Crystal, Functional, Remark, Bond dissociation energy at 0 K [eV]
the gas-phase dissociation VO(OH)2 → V(OH)2 + O, ωB97M-V//ωB97X-D3(BJ), "not checked against measurements; unsure, as CCSD(T) disagrees", 5.75